Crystal, System, Method, Remark, Result
antipolar Pbca-ZrO₂ with 18.8% of the host cations replaced by lanthanum and 4.69% of the oxygen sites left vacant to compensate, "zero external stress, random alloy modelled by one Zr₂₆La₆O₆₁ SQS", r2SCAN+rVV10, not checked against measurements, energy relative to the monoclinic phase -24.2 meV per formula unit
non-crystalline In–Ga–Zn oxide with [In]:[Ga]:[Zn] = 4:2:3, "O atom (bonded to 1 In, 1 Ga and 1 Zn; 3.37 Å from the defect) at interstitial H (charge -1; as a hydroxyl; nearest metals Zn at 2.7 Å, Ga at 2.7 Å, Zn at 2.7 Å, In at 2.8 Å and In at 3.0 Å)", r²SCAN, "such values missed their lab check; a learned potential made the glass; metals trap two of the electrons, and in HSE06 such forms are almost never as stable as charge +1; includes a lasting rearrangement of the glass", NQCC C_Q for ¹⁷O 5.34 MHz; quadrupolar asymmetry 0.56